crystal	space group	case	functional	remark	result
MoSi2	I4/mmm	Sn migration by the interstitial mechanism	r2SCAN meta-GGA	not checked against measurements; a lower, disordered structure isn't counted	migration barrier within the (001) plane 2.43 eV; upper limit on the migration energy for diffusion in all three dimensions 3.68 eV
diffusion of the Si vacancy in bulk C54 TiSi2	-	-	rev-vdW-DF2	the same calculation in r2SCAN missed its lab check	activation barrier for migration 0.36 eV
TaC	Fm3̄m, cubic	vacancy-mediated migration of Ni, on the Ta sublattice, in a pair with one Ta vacancy	RPBE on r²SCAN geometries	not checked against measurements; a lower path may be missing; activation energies built on it missed their lab check	barrier to long-range 3D migration 3.65 eV; highest transition-state energy among the impurity hops, referenced to the ground-state impurity–vacancy complex 0.44 eV
Ge	-	Sbᵢ diffusion, path: the lowest for long-range travel, charge +1	DFT (PBEsol)	-	migration energy ΔE_m 0.90 eV